First-principles data

PET-OMat-S (machine-learned potential) predicts that tetragonal Fe₆AlPN₂ (space group #121) has a Voigt–Reuss–Hill shear modulus of 75.77 GPa, an E_Hill of 196.7 GPa, a second-order elastic constant C11 of 274.9 GPa, a second-order elastic constant C12 of 114.2 GPa, a second-order elastic constant C13 of 95.62 GPa and a second-order elastic constant C33 of 302.1 GPa.
PBE+D3(BJ) predicts that hexagonal ordered W₀.₅Mo₀.₅S₂ (space group #187) (+3.6% axial strain along [0001] at fixed cross-section) has an elastic strain energy of 3.291 meV/atom and an applied uniaxial stress (σ > 0 for tension) of 1.696 GPa.
vdW-DF gives monoclinic MgCd₂Se₃ (space group #4) (+1% axial strain along [010] at fixed cross-section) a conduction-band effective mass of 0.13 mₑ.
PBEsol gives hexagonal AuCd (space group #194) a ρ of 11.84 g/cm^3, a mean nearest-neighbour distance of 2.765 Å, a unit cell dimension a of 4.308 Å, a c of 5.400 Å and a mean distance d_avg of the 6 nearest atoms from the Cd site of 2.830 Å. In the lab, AuCd (trigonal, P31m) shows a density of 14.02 g/cm³ (298 K, X-ray density, X-ray diffraction).